Simulation summary

Si on Hf's site next to a vacancy of O in monoclinic HfO2 [P21/c] (charge +1, spin 1/2, on the O site with 3 Hf at a mean 2.08 Å, about C1 symmetry, nucleus: O with 3 Hf at 2.04 to 2.11 Å, 3.53 Å from the atom with the most spin) was studied in HSE06 hybrid DFT (remark: this charge is never the stable one), where its l = 1 component of the spin population in the atom's PAW sphere equals 0.017 electrons.

Within HSE06 hybrid DFT, the Va$_{O}$–Va$_{O}$ pair in corundum (Al$_2$O$_3$) (charge +1, spin 1/2, about Ci symmetry, nucleus: O with 4 Al at 1.87 to 1.96 Å, 3.22 Å from the atom with the most spin, mean of 2 alike) is found to have a l = 1 component of the spin population in the atom's PAW sphere of 0.013 electrons.

Within HSE06 hybrid DFT, P on O's site in alpha-quartz SiO2 [P3221] (charge +1, spin 1, about C1 symmetry, nucleus: O with 2 Si at 1.61 to 1.62 Å, 3.25 Å from the atom with the most spin) (remark: the ground state is unsure) is found to have a l = 1 component of the spin population in the atom's PAW sphere of 0.012 electrons.

Within HSE06 hybrid DFT, the point defect P$_{Si}$ in sinoite (Si$_2$N$_2$O) (charge -2, spin 1/2, about C1 symmetry, nucleus: N with 2 Si at 1.63 Å, 2.68 Å from the atom with the most spin) (remark: this charge is never the stable one) is found to have a l = 1 component of the spin population in the atom's PAW sphere of 0.050 electrons.